Computed values

According to GFN1-xTB (tight binding), Al3GaBP5 (space group Cm, No. 8) (-2% strain applied along the [001] axis) has a strain energy of 1.969 meV per atom and a σ_uniaxial (tensile > 0) of -1.593 GPa.
At the r²SCAN level, SrSi2-type barium disilicide (ε_biax = +1.5% in the (001) plane) shows a strain energy of 3.447 meV per atom and an average of the two in-plane principal stresses (tension taken as positive) of 1.477 GPa.
According to GFN1-xTB (tight binding), ordered Ge0.75Si0.25 (space group P21/m, No. 11) (ε_biax = -2% in the (001) plane) has a strain energy of 8.380 meV per atom and an average of the two in-plane principal stresses (tension taken as positive) of -2.819 GPa.
According to PET-OMat-S (machine-learned potential), ZnAuSb (space group P63mc) (+3% biaxial strain in the (0001) plane) has a strain energy of 8.986 meV per atom and an average of the two in-plane principal stresses (tension taken as positive) of 1.568 GPa.
According to r²SCAN, V3Ru2 (space group P4/mmm, No. 123) (+2% (110) biaxial strain, out-of-plane dimension fixed) (remark: doubtful) has a strain energy of 18.13 meV per atom.
According to SCAN+rVV10, ordered HfTe0.25Se0.75 (space group C2, No. 5) (+1.6% (010) biaxial strain, out-of-plane dimension fixed) has a strain energy of 9.929 meV per atom and an average of the two in-plane principal stresses (tension taken as positive) of 4.783 GPa.
At the PET-OMat-S (machine-learned potential) level, ordered AlAs0.4Sb0.6 (space group R-3m, No. 166) (-2% strain applied along the [0001] axis) shows a strain energy of 2.557 meV per atom and a σ_uniaxial (tensile > 0) of -1.933 GPa.
According to r2SCAN+rVV10, ZnSnSCl2 (space group Cmcm, No. 63) (+0.8% strain applied along the [001] axis) has a strain energy of 0.111 meV per atom and a σ_uniaxial (tensile > 0) of 0.287 GPa.
According to PET-MAD-S 1.6 (machine-learned potential), Ta5Nb4 (space group I4/mmm) (+3% uniaxial strain along [001]) has a strain energy of 2.600 meV per atom and a σ_uniaxial (tensile > 0) of 1.671 GPa.
According to GGA-PBEsol, PtZn8 (space group I4/mmm, No. 139) (ε_biax = +1% in the (001) plane) (remark: doubtful) has a strain energy of 0.683 meV per atom.
At the GGA-PBEsol level, In5GaAs3Sb3 (space group Pmm2, No. 25) (ε_biax = -0.75% in the (100) plane) shows a strain energy of 1.045 meV per atom and an average of the two in-plane principal stresses (tension taken as positive) of -0.689 GPa.
According to PET-MAD-S 1.6 (machine-learned potential), ZrNi2In5 (space group I4/mmm) (+1% biaxial strain in the (001) plane) has a strain energy of 1.612 meV per atom and an average of the two in-plane principal stresses (tension taken as positive) of 1.378 GPa.